First-principles data

[r²SCAN] near-interfacial O_i defect in an a-HfO₂/a-InGa₃Zn₂O₈ stack, 2.5 Å into the amorphous HfO2 from interface 1, bonded to 2 Hf + 1 O at charge +2, bonded to 3 Hf + 1 Zn at charge -2, Fermi level at the VBM of amorphous InGa3Zn2O8, against O2 molecules (remark: one site in one model; includes a wider rearrangement of the stack; the defect moves or rebonds away from this site; not checked against measurements): defect formation energy in charge state -2 = 3.75 eV
[r²SCAN] amorphous gallium zinc oxide with an atomic Ga:Zn ratio of 1:1, Zn atom (neighbours O at 1.94, 1.97 and 2.03 Å; H at 1.72 Å; nearest metal Ga at 2.76 Å; 1.72 Å from the defect) at an O vacancy holding one H (charge +1; as H on metal; the missing O was bonded to 1 Ga and 3 Zn; nearest metals Zn at 1.9 Å, Zn at 1.9 Å, Ga at 2.0 Å, Zn at 2.4 Å and Zn at 3.7 Å) (remark: not checked against measurements; a learned potential made the glass; without the cell's charged background, about 0.2 eV higher per unit of positive charge; with the core hole its sign may differ): initial-state zinc 1s core-electron binding energy minus its mean value in the film without defects = 1.08 eV, initial-state Zn 1s core-level binding energy shift relative to the same atom in the defect-free structure = 0.78 eV
[r²SCAN] amorphous phase of In-Ga-Zn-O with 1:2:1 cation stoichiometry, O atom (bonded to 1 In and 2 Ga; 2.71 Å from the defect) at an O vacancy (charge +2; the missing O was bonded to 2 In, 1 Ga and 1 Zn; nearest metals In at 2.3 Å, In at 2.5 Å, Ga at 2.5 Å, Zn at 2.5 Å and In at 3.3 Å) (remark: such values missed their lab check; a learned potential made the glass): C_Q (e²qQ/h) of ¹⁷O = 5.71 MHz, electric-field-gradient (EFG) asymmetry η = 0.49
[r²SCAN] amorphous phase of In-Ga-Zn-O with 2:3:1 cation stoichiometry, O atom (bonded to 2 In and 2 Ga; to 1 In and 2 Ga without the defect; 3.42 Å from the defect) at an O vacancy (charge 0; the missing O was bonded to 2 Ga and 1 Zn; nearest metals Ga at 0.9 Å, Ga at 2.0 Å, Zn at 2.2 Å, Zn at 2.9 Å and Ga at 3.2 Å) (remark: not checked against measurements; a learned potential made the glass; includes a lasting rearrangement of the glass; with the core hole its sign may differ): initial-state oxygen 1s core-electron binding energy minus its mean value in the film without defects = 0.22 eV, initial-state O 1s core-level binding energy shift relative to the same atom in the defect-free structure = 0.15 eV
[PBEsol ΔSCF on HSE06 geometries] o-Hf₀.₅Zr₀.₅O₂(100)/a-SiO₂ heterostructure, Hf atom (bonded to 5 O at 1.97 to 2.09 Å; 3.8 Å from the defect's centre; 1.5 Å into the orthorhombic Hf0.5Zr0.5O2 from the interface) at an O vacancy with added N (charge +5; 1.0 Å into the amorphous SiO2 from the interface) in a stack (remark: atoms' shifts narrowly missed their lab check; one small model of the interface; the alloy is an ordered stand-in; includes a wider rearrangement of the stack; atoms move off their sites; the passivant doesn't stay bonded at the defect; the frozen core made Hf's shifts 21% too large in test molecules): chemical shift of the Hf 4f line relative to its mean in defect-free orthorhombic Hf₀.₅Zr₀.₅O₂ = 0.92 eV, initial-state contribution to the Hf 4f core-level shift, referenced to the mean line in defect-free orthorhombic Hf₀.₅Zr₀.₅O₂ = 0.78 eV, core-hole screening contribution to the Hf 4f BE shift, referenced to the average over interior sites of defect-free o-Hf₀.₅Zr₀.₅O₂ = 0.14 eV
[GGA-PBEsol] α-cristobalite SiO2(101) with 4.9 single silanols per nm², band of the O-H stretch of weakly hydrogen-bonded OH bonded to Si (the higher in wavenumber of 2 such; 2 modes per cell) at the reacting site after the step O-Ru(C5H5)* + HCOOH → O-Ru(O2CH)* + CpH (earlier: RuCp2 binds at O-H and loses Cp as CpH), 1.6 nm² cell (remark: not checked against measurements; the product may have lower forms): infrared intensity I⊥ (per cell, field perpendicular to the surface plane) = 24 km/mol
[r²SCAN] magnesium difluoride [P4₂/mnm, #136], rutile-type structure, shear on (110) along [001], other stresses relaxed: smallest magnesium–fluorine separation at maximum stress between atoms that were neighbours at zero strain = 1.9 angstrom, longest Mg-F distance at maximum stress among pairs that are neighbours in the undeformed lattice = 2.13 angstrom
[r²SCAN] zirconium disilicide [Cmcm, #63], C49 (axes c < a < b), relaxed uniaxial tension in the [010] direction (remark: this method missed its lab check): ideal tensile strength (first maximum of the true stress) = 19.0 GPa, ideal strength to Young's modulus ratio = 0.120
[HSE] hexagonal indium(III) nitride, lanthanum at the indium position, zero net charge: separation between the lanthanum atom and each of its 3 nearest nitrogen atoms = 2.33 angstrom, k_stretch(La–N) for the 3 nearest N atoms = 6.7 eV/Å², d(La–N) for the 4th nearest N atom = 2.37 angstrom, La–N stretching force constant for the 4th nearest N atom = 5.6 eV/Å²
[RPBE on r2SCAN geometries] NbSi2 [P6222], Ru migration by the vacancy mechanism, on Nb's site, paired with a vacancy of Nb (remark: not checked against measurements; an upper bound; activation energies built on it missed their lab check): migration energy along [001] = 4.87 eV, upper bound on the migration barrier for three-dimensional diffusion = 5.21 eV, energy of the highest solute–vacancy exchange transition state above the lowest-energy solute–vacancy pair = 4.01 eV
[r²SCAN] amorphous indium gallium oxide with an atomic In:Ga ratio of 1:5, O atom (bonded to 3 Ga; 3.87 Å from the defect) at interstitial H (charge -1; as H on metal; nearest metals Ga at 1.6 Å, Ga at 2.3 Å, Ga at 2.4 Å, Ga at 2.9 Å and In at 3.2 Å) (remark: not checked against measurements; a learned potential made the glass; usually not the lowest form at this charge; without the cell's charged background, about 0.2 eV higher per unit of positive charge; with the core hole its sign may differ): initial-state oxygen 1s core-electron binding energy minus its mean value in the film without defects = -0.17 eV, initial-state O 1s core-level binding energy shift relative to the same atom in the defect-free structure = -0.21 eV
[GGA-PBEsol] a-InGaZnO₄ surface at a coverage of 6.9 OH/nm², band of the bend of OH bonded to two Zn (one mode per cell) at the reacting site before the step O-H* + AlMe3 → O-AlMe2* + CH4, A_cell = 1.2 nm² (remark: such values missed their lab check in r2SCAN+rVV10; one small patch, and a learned potential made the glass): harmonic wavenumber = 762 cm⁻¹
[HSE] 3C-carborundum [F4̄3m, #216], manganese at the silicon position, 3C polytype, charge -2, spin 5/2, about Td symmetry, nucleus: Si with 4 C at 1.82 to 1.90 Å, 3.08 Å from the atom with the most spin, mean of 12 alike (remark: the isotropic part lacks core polarization): eigenvalue of A(²⁹Si) closest to zero = -4.73 MHz, intermediate-magnitude principal value of the ²⁹Si hyperfine tensor = -4.98 MHz, ²⁹Si HF tensor principal value Aii (largest in magnitude) = -6.10 MHz
[r²SCAN] amorphous Ga-Zn oxide (Ga:Zn = 5:1), O atom (bonded to 1 Ga and 2 Zn; to 1 Ga and 3 Zn without the defect; 3.21 Å from the defect) at an O vacancy (charge +2; the missing O was bonded to 3 Ga; nearest metals Ga at 2.2 Å, Ga at 2.3 Å, Ga at 2.4 Å, Ga at 2.9 Å and Ga at 3.3 Å) (remark: such values missed their lab check; a learned potential made the glass): C_Q (e²qQ/h) of ¹⁷O = -4.06 MHz, electric-field-gradient (EFG) asymmetry η = 0.88
[PBEsol ΔSCF on r2SCAN+rVV10 geometries] clean amorphous Al₂O₃, surface Al atom (bonded to 4 O; 2.4 Å below the adsorbate-free surface's top heavy atom) beside intact adsorbed BCl3, at a coverage of 0.90/nm² (remark: its lab check passed, but had no case like this; one small patch, and a learned potential made the glass; at best metastable, as a reacted form is lower; a bond of the surface opens): Al 2p3/2 binding energy shift relative to the substrate peak = 0.21 eV
[HSE] m-hafnium dioxide, pair made of sulfur at the oxygen position and silicon at the hafnium position, charge -1, spin 1/2, on the O site with 4 Hf at a mean 2.20 Å, about C1 symmetry, nucleus: Si with 3 O at 1.66 to 1.70 Å and 1 S at 2.26 Å, part of the defect and with the most spin (remark: this charge is never the stable one; the isotropic part lacks core polarization): eigenvalue of A(²⁹Si) closest to zero = -1246 MHz, intermediate-magnitude principal value of the ²⁹Si hyperfine tensor = -1251 MHz, ²⁹Si HF tensor principal value Aii (largest in magnitude) = -1365 MHz
[r2SCAN+rVV10] Mo(211) slab, initially bare, with Br surface coverage of 6.2 atoms per square nanometre, A = 0.97 nm² per surface cell (remark: r2SCAN+rVV10's magnetism here may be an artefact): pre-modification mean Bader charge of surface Mo that becomes bonded to 1 added Br = -0.09 e, average Bader charge on surface Mo atoms with 1 added Br, after surface modification = 0.15 e, initial mean bond distance to back-bonded Mo neighbours, intact bonds, for surface Mo that takes up 1 added Br = 2.669 angstrom, mean d(Mo–Mo) of intact back bonds, post-modification, surface Mo with 1 added Br = 2.694 angstrom
[HSE] near-interface N vacancy in Si₂N₂O/Si(001), 0.2 Å into the Si from interface 1, Si coordination 3 (remark: one site in one model): spin-only total magnetic moment of the supercell, charge state -1 = 0.00 Bohr magnetons, closest Si–Si distance across the vacancy at charge -1 = 2.57 angstrom
[HSE] c-boron nitride, pair made of silicon at the boron position and a nitrogen vacancy defect, charge +1, spin 1/2, about Cs symmetry, nucleus: B with 4 N at 1.54 to 1.57 Å, 2.54 Å from the atom with the most spin, mean of 2 alike: boron-11 quadrupole coupling constant (QCC) = -0.27 MHz, EFG asymmetry (Vxx − Vyy)/Vzz = 0.42, spin density integrated over the atom's Voronoi cell = 0.004 electrons, s-orbital spin population in the atom's PAW sphere = 0.001 electrons, local p-channel spin population (PAW-sphere projection) = 0.001 electrons
[binary-encounter-Bethe (BEB) theory on G0W0 levels//ωB97X-D3(BJ)] gaseous La(vinyl)Cl2, name: dichloro(vinyl)lanthanum (remark: not checked against measurements): total electron-impact ionization cross section at 10 eV = 0.0437 Å², total electron-impact ionization cross section at 12 eV = 0.957 Å², total electron-impact ionization cross section at 15 eV = 3.88 Å², total electron-impact ionization cross section at 20 eV = 8.05 Å², total electron-impact ionization cross section at 30 eV = 13.4 Å², total electron-impact ionization cross section at 50 eV = 17.5 Å²
[HSE] wurtzite aluminium nitride, pair made of germanium at the aluminum position and hafnium at the aluminum position, charge -1, spin 1/2, about Cs symmetry, nucleus: Al with 4 N at 1.88 to 1.90 Å, 5.3 Å from the atom with the most spin, mean of 2 alike: aluminum-27 nuclear quadrupole coupling eQV_zz/h = 1.55 MHz, EFG asymmetry (Vxx − Vyy)/Vzz = 0.42, spin density integrated over the atom's Voronoi cell = 0.003 electrons, s-orbital spin population in the atom's PAW sphere = 0.001 electrons, local p-channel spin population (PAW-sphere projection) = 0.001 electrons
[harmonic transition-state theory on rev-vdW-DF2] reaction Ti(CH3)Cp2* → Ti(CH3)(Cp)* + (Cp)* on Si/Ti-terminated C54-TiSi2(131) (axes a < b < c) (remark: this method missed its lab check on barriers; an adsorbate's ring lies on the surface, and has nearly left its metal): base-10 logarithm of the forward reaction rate constant in s⁻¹ at 200 °C = 11.1, base-10 logarithm of the forward reaction rate constant in s⁻¹ at 300 °C = 11.5, base-10 logarithm of the forward reaction rate constant in s⁻¹ at 400 °C = 11.7
[r2SCAN ΔSCF on r2SCAN+rVV10 geometries] hydroxylated anatase TiO₂(001) at a terminal OH coverage of 4.7 nm⁻², C atom (bonded to 3 H and C) of intact adsorbed BuOH, at a coverage of 0.78/nm² (remark: the real surface's full reconstruction is left out): C 1s core-level binding energy (CLBE, from the surface's pre-adsorption vacuum level, aligned to one measured peak) = 290.14 eV
[r²SCAN] amorphous phase of In-Ga-Zn-O with 4:1:1 cation stoichiometry, In atom (bonded to 5 O; to 6 O without the defect; 2.17 Å from the defect) at an O vacancy (charge +2; the missing O was bonded to 4 In; nearest metals In at 2.2 Å, In at 2.4 Å, In at 2.5 Å, In at 2.7 Å and In at 3.6 Å) (remark: such values missed their lab check, which had only other elements; a learned potential made the glass): ¹¹⁵In C_Q = 304 MHz, electric-field-gradient (EFG) asymmetry η = 0.23